crystal	space group	method	remark	result
Al1 Ca2 Zn2	Immm	r²SCAN	-	EFG V_zz (Ca) 1.06 ×10²¹ V/m²; EFG asymmetry parameter η at the Ca site 0.59; magnitude of e²qQ/h at the Ca site 1.04 MHz; highest zero-field quadrupole resonance frequency of the Ca nuclei 0.216 MHz; EFG V_zz (Zn) -2.83 ×10²¹ V/m²; EFG asymmetry parameter η at the Zn site 0.72
H3 Pu2 Se1	P63/mmc	r²SCAN	-	formation energy per atom -1.05 eV/atom
K1 Np1 Rh1 Se3	P21/m	r²SCAN+rVV10	-	band center ε_5f − E_F of occupied Np states -0.76 eV; per-atom electron population of the occupied Se(4p) states 4.5; band center ε_4p − E_F of occupied Se states -3.10 eV
MgCo2Mn4O12	C2	r²SCAN+U+rVV10	elastically unstable	volumetric mass density 4.71 g/cc
Cs2 Li2 O4 Ti1	P-1	r²SCAN	-	elastic modulus c11 92.3 GPa; elastic modulus c12 20.7 GPa; elastic modulus c13 33.0 GPa; elastic modulus c22 83.1 GPa; elastic modulus c23 30.8 GPa; elastic modulus c33 41.9 GPa
NaSc4F12	I4/mmm	HSE	-	calculated electronic band gap 0.00 eV
SiSe2	P-4m2	r²SCAN+rVV10 shifted to the HSE06 gap	-	refractive index perpendicular to the c axis at 589 nm 2.67; RI at 589 nm (along c) 2.60
MnAs2O7	P21	HSE	-	maximum absolute site-projected moment within Mn spheres 2.62 μ_B